DFT results

tetragonal MgPbP$_2$ in I$\bar{4}$2d was studied in GLLB-SC, where its directionally averaged hole effective mass (harmonic mean) equals 0.276 m0.
Within DFT (PBEsol), rhombohedral MgZn$_4$Se$_2$Te$_3$ in R3m is found to have a conduction-band effective mass of 0.10 m0.